First-principles data

SiH4 adsorbed on Ru/Si-terminated CsCl-type RuSi(110) precovered with 6.2 CO per nm² (periodic surface cell of 0.97 square nanometres) was studied in rev-vdW-DF2 (remark: it may split as it lands), where its shortest Si–Ru bond length between adsorbate and surface equals 2.50 angstrom, its shortest H–Ru bond length between adsorbate and surface equals 1.71 angstrom and its r_max(Si–H), adsorbate-internal bonds equals 1.72 angstrom.
SiH4 adsorbed on Ru(10-15) with an O precoverage of 8.9 nm⁻² (periodic surface cell of 1.35 square nanometres) was studied in rev-vdW-DF2 (remark: the layer rearranges into a higher form than its reference, and a lower one may exist; it may split as it lands; the search may have missed a lower arrangement of the layer), where its shortest Si–Ru bond length between adsorbate and surface equals 2.38 angstrom, its shortest H–Ru bond length between adsorbate and surface equals 1.68 angstrom and its r_max(Si–H), adsorbate-internal bonds equals 1.80 angstrom.